- Ru: the Ru(0001) surface with 1 C and 1 O added, structure 1f25cf: PBEsol E − E_initial -1.15 eV
- hexagonal As1 Ba1 Li1 (P-6m2): r2SCAN+rVV10 formation energy per atom -1.15 eV/atom
- orthorhombic O4 Sn1 Ti1 (Cmmm): r2SCAN+rVV10 cell volume per atom 11.2 Å^3/atom
- B3 beryllium telluride: r2SCAN+rVV10 cell volume per atom 22.4 Å^3/atom
- tetragonal In3 Rh1 (P42/mnm), (100) slab: r²SCAN surface energy per unit area 0.97 J/m^2
- cubic Hg1 Zr3 (Pm-3m): GGA-PBEsol magnetization M 0.00 Bohr magnetons per atom
- tetragonal Be4 K1 La1 N4 (I4/mcm): r²SCAN formation energy per atom -1.17 eV/atom
- AlGaN:Si (Al content 81%, Si concentration 10^19.1 cm⁻³, T_growth = 1050 °C, Δμ(N) = −0.1 eV): r2SCAN (Freysoldt) log₁₀(n/cm⁻³) 16.26, supersaturation of the n-type dopant 0.362 eV
- monoclinic B1 Pd6 (P2/c): r²SCAN magnetization M 0.00 Bohr magnetons per atom
- V6C2N (P-31m): r²SCAN magnetization M 0.00 Bohr magnetons per atom
- monoclinic Ca1 Cl4 Mg1 (P2/m): r2SCAN+U, scaled to measurement photoluminescence (PL) emission energy of divalent manganese from r2SCAN with a Hubbard U correction 1.97 eV
- orthorhombic Cl2 Li4 Te1 (Fddd): an optimally tuned hybrid with spin-orbit coupling calculated Eg 5.77 eV
- orthorhombic Cu1 Fe2 Pd1 Sb2 (Pmma): r²SCAN cell volume per atom 16.5 Å^3/atom
- BaLuInO4 (Pnma), interstitial H: r2SCAN+rVV10, against HSE06's band edges interstitial hydrogen donor depth EC − ED 0.59 eV, energy of the defect's acceptor level (E_VBM = 0) 3.81 eV, distance of the deepest charge transition level from the closer band edge 0.59 eV
- tetragonal Ba1 Ca1 Pd1 (P4/nmm): r²SCAN ρ 4.75 g/cm³, decomposition energy (negative if stable) 56 meV per atom, E_coh per atom 3.19 eV/atom, density of states at the Fermi level 0.54 per eV per atom
- cubic Ag1 Pt1 (Fd-3m): r²SCAN formation energy per atom -0.07 eV/atom